At the PET-OMat-S (machine-learned potential) level, MgGeAs2 (Pna21) shows a mean atomic volume of 26 Å³ per atom.